Calculated properties

In experiments on LiAsO3 (C2/c), the density is 3.66 g/cm³ (single crystal, pycnometry). Calculations on LiAsO3 (R3c) with hybrid DFT (HSE06) yield a calculated min. direct gap of 3.63 eV, a density ρ of 5.13 g/cm3 and an energy above the convex hull of competing phases of 161 meV per atom.
Calculations on SrLuCuS₃ (Cmcm) with hybrid DFT (HSE06) yield a calculated min. direct gap of 2.49 eV and a calculated Eg^SOC of 2.25 eV.
Calculations on CaMg₅MnO₈ (Immm) with hybrid DFT (HSE06) yield a calculated min. direct gap of 4.54 eV, a density ρ of 3.66 g/cm3 and an energy above the convex hull of competing phases of 56 meV per atom.
Calculations on Sc₂GaSiSe₄ (P3̄m1) with hybrid DFT (HSE06) yield a calculated min. direct gap of 1.88 eV, a calculated Eg^SOC of 1.23 eV, a density ρ of 4.05 g/cm3 and an energy above the convex hull of competing phases of 41 meV per atom.
In experiments on Bi2O3 (P-421c), the band gap is 2.58 eV (β, tetragonal). With hybrid DFT (HSE06), we obtain for Bi₂O₃ (P4̄2₁c) a calculated min. direct gap of 2.66 eV and a calculated Eg^SOC of 2.48 eV.
Calculations on CoAlO₃ (R3c) (non-spin-polarized) with DFT (r2SCAN) yield a calculated min. direct gap of 1.69 eV.
With HSE06+D3, we obtain for ScClF₂ (Cmcm) a calculated min. direct gap of 5.93 eV, a density ρ of 2.64 g/cm3 and an energy above the convex hull of competing phases of 45 meV per atom.
With hybrid DFT (HSE06), we obtain for InAl₂As₃ (Cmc2₁) a calculated min. direct gap of 2.01 eV.
With PBE0, we obtain for SrHfTeO₆ (P312) a calculated min. direct gap of 5.59 eV, a calculated Eg^SOC of 5.45 eV and a density ρ of 6.11 g/cm3.
Calculations on NaYSiO₄ (Pnma) with hybrid DFT (HSE06) yield a calculated min. direct gap of 6.24 eV.
With hybrid DFT (HSE06), we obtain for V₂F₉ (P2₁/c) a calculated min. direct gap of 4.06 eV.
With hybrid DFT (HSE06), we obtain for SrBr₂ (Pa3̄) a calculated min. direct gap of 5.56 eV.
Calculations on ordered W₀.₅Mo₀.₅As₂Te₂ (Pmma) with hybrid DFT (HSE06) yield a calculated min. direct gap of 1.33 eV and a calculated Eg^SOC of 0.99 eV.
Calculations on BaY₂Te₄ (Pnma) with hybrid DFT (HSE06) yield a calculated min. direct gap of 1.41 eV and a calculated Eg^SOC of 1.17 eV.
Calculations on FeTi3TaO10 (Imma) with hybrid DFT (HSE06) yield a calculated min. direct gap of 2.22 eV, a density ρ of 5.07 g/cm3 and an energy above the convex hull of competing phases of 31 meV per atom.
With hybrid DFT (HSE06), we obtain for AuIn₂S₃Cl (R3̄m) a calculated min. direct gap of 1.11 eV.
With DFT (r2SCAN), we obtain for LiMgZnBeScSe5 (Pm) a calculated min. direct gap of 0.83 eV.
With hybrid DFT (HSE06), we obtain for ZnAlPSe (R3m) a calculated min. direct gap of 3.17 eV and a calculated Eg^SOC of 2.81 eV.
With hybrid DFT (HSE06), we obtain for Y₂NH₃ (Pn3̄m) a calculated min. direct gap of 1.59 eV and a calculated Eg^SOC of 0.88 eV.
With r2SCANh, we obtain for BeB₂O₄ (I4̄) a calculated min. direct gap of 8.90 eV, a density ρ of 3.27 g/cm3 and an energy above the convex hull of competing phases of 63 meV per atom.
Calculations on ordered Ba₀.₅Sr₀.₅MgTaN₃ (Pmmn) with hybrid DFT (HSE06) yield a calculated min. direct gap of 2.34 eV.
With hybrid DFT (HSE06), we obtain for monoclinic Sr₂ScSbO₆ a calculated min. direct gap of 5.71 eV and a calculated Eg^SOC of 5.71 eV.
Experiment gives GeS2 (phase not stated) a density of 3.01 g/cm³. With hybrid DFT (HSE06), we obtain for GeS₂ (I4̄2d) a calculated min. direct gap of 3.88 eV and a density ρ of 3.07 g/cm3.
With hybrid DFT (HSE06), we obtain for Sr₆MgHf(BO₃)₆ (R3̄) a calculated min. direct gap of 6.84 eV, a density ρ of 4.61 g/cm3 and an energy above the convex hull of competing phases of -3 meV per atom.
With hybrid DFT (HSE06), we obtain for Cd₂TiTe₄ (I4̄) a calculated min. direct gap of 1.76 eV.
Calculations on Ca₃SnSe₄ (Pm3̄m) with hybrid DFT (HSE06) yield a calculated min. direct gap of 0.32 eV and a calculated Eg^SOC of 0.00 eV.
Calculations on AlSi₃C₃N (Pmn2₁) with hybrid DFT (HSE06) yield a calculated min. direct gap of 2.29 eV.
With hybrid DFT (HSE06), we obtain for Sr₃Sc₄O₉ (R3) a calculated min. direct gap of 5.46 eV, a density ρ of 4.46 g/cm3 and an energy above the convex hull of competing phases of 24 meV per atom.
Calculations on CdPoO3 (R-3) with hybrid DFT (HSE06) yield a calculated min. direct gap of 3.39 eV.
Calculations on BaZnO₂ (P3₁21) with r2SCAN+U yield a calculated min. direct gap of 2.87 eV.
Calculations on Na₂Mo₃Se₄ (P1̄) with hybrid DFT (HSE06) yield a calculated min. direct gap of 1.91 eV and a calculated Eg^SOC of 1.78 eV.
With hybrid DFT (HSE06), we obtain for Ca₂TiGeO₆ (P2₁/c) a calculated min. direct gap of 4.87 eV and a calculated Eg^SOC of 4.83 eV.